Simulation summary

r2SCAN+rVV10 predicts that orthorhombic Mg2N3P (Cmc2_1) has a bulk modulus of 164 GPa. r²SCAN gives the (3-2-12) surface of Y3Pt4 (R-3) a work function φ of 3.56 eV. PBEsol gives cubic BaGe2 (P4_332) a shear modulus G of 26 GPa and a Young's modulus of elasticity of 66 GPa. r2SCAN+rVV10 gives Bi3OTe3 (P63/m) a calculated electronic band gap of 0.00 eV.